Ba₂HgS₅ (barium mercury sulfide) (space group Pnma, #62) / r2SCAN+rVV10 and r2SCAN / mean longitudinal polar phonon 24 meV
BaErCuSe3 (space group Cmcm) / r2SCAN+rVV10 and r2SCAN / mean longitudinal polar phonon 22 meV
MgCaSi₂P₄ (space group I-4, #82) / DFT (r2SCAN) / mean longitudinal polar phonon 36 meV
Pb₃GeO₅ (space group P2₁, #4) / DFT (r2SCAN) / mean longitudinal polar phonon 41 meV
delafossite RhCuO₂ (space group R-3m, #166) / DFT (r2SCAN) / mean longitudinal polar phonon 76 meV
27R-SiC / DFT (r2SCAN) / mean longitudinal polar phonon 121 meV
AuCuSeS₃ (space group P2₁/m, #11) / DFT (r2SCAN) / mean longitudinal polar phonon 19 meV
InGaS₃ (indium gallium sulfide) (space group Cmc2₁, #36) / r2SCAN+rVV10 and r2SCAN / mean longitudinal polar phonon 37 meV
LaCO₃F (space group P-62m, #189) / DFT (r2SCAN) / mean longitudinal polar phonon 49 meV
ZnAl2Se2S2 (space group C2) / DFT (r2SCAN) / mean longitudinal polar phonon 42 meV
Sr2Cu2ZnO2Se2 (space group I4/mmm) / DFT (r2SCAN) / mean longitudinal polar phonon 33 meV
La₅InSe₈ (lanthanum indium selenide) (space group I-4, #82) / r2SCAN+rVV10 and r2SCAN / mean longitudinal polar phonon 22 meV
Dy₂OS₂ (space group P2₁/c, #14) / DFT (r2SCAN) / mean longitudinal polar phonon 44 meV
Zn₃BeS₄ (zinc beryllium sulfide) (space group R3m, #160) / DFT (r2SCAN) / mean longitudinal polar phonon 48 meV
ScNbO₄ (scandium niobium oxide) (space group Pnc2, #30) / DFT (r2SCAN) / mean longitudinal polar phonon 86 meV
As₂O₃ (space group P2₁, #4) / r2SCAN+rVV10 and r2SCAN / mean longitudinal polar phonon 65 meV
ZnSe (zinc selenide) / DFT (r2SCAN) / mean longitudinal polar phonon 31 meV
MgH₄C₄O₆ (space group I222, #23) / DFT (r2SCAN) / mean longitudinal polar phonon 63 meV
spinel Co₂ZnO₄ / r2SCAN+U / mean longitudinal polar phonon 68 meV
3R-ZrCl2 (space group R3m) / r2SCAN+rVV10 and r2SCAN / mean longitudinal polar phonon 35 meV
IrN₂ (iridium nitride) (space group P2₁/c, #14) / DFT (r2SCAN) / mean longitudinal polar phonon 76 meV
ErScS₃ (erbium scandium sulfide) (space group Pnma, #62) / DFT (r2SCAN) / mean longitudinal polar phonon 40 meV
GaSbO₄ (space group I4₁md, #109) / DFT (r2SCAN) / mean longitudinal polar phonon 76 meV
ordered Mg₀.₅Zn₀.₅O (space group Pna2₁, #33) / DFT (r2SCAN) / mean longitudinal polar phonon 77 meV
type-VIII clathrate Si / DFT (r2SCAN) / mean longitudinal polar phonon 48 meV
Sr₆Sb₂AsP (space group P2₁/c, #14) / r2SCAN+rVV10 and r2SCAN / mean longitudinal polar phonon 16 meV
RbLaS₂ (rubidium lanthanum sulfide) (space group R-3m, #166) / r2SCAN+rVV10 and r2SCAN / mean longitudinal polar phonon 34 meV
Mg₄B₆O₁₂Se (space group I-43m, #217) / DFT (r2SCAN) / mean longitudinal polar phonon 79 meV
half-Heusler CoZrSb / DFT (r2SCAN) / mean longitudinal polar phonon 36 meV
Sr₂MgCrN₄ (strontium magnesium chromium nitride) (space group Pmmn, #59) / DFT (r2SCAN) / mean longitudinal polar phonon 53 meV
BeGeAs2 (space group I-42d) / DFT (r2SCAN) / mean longitudinal polar phonon 36 meV
CuAgBa₂Te₂F₂ (space group P-4m2, #115) / DFT (r2SCAN) / mean longitudinal polar phonon 21 meV